DFT results

formula  symmetry  case  functional  work function φ [eV]
Ag3Ga3In(0001) slab  P63/mmc, #194  9.5 Å film  r²SCAN  4.29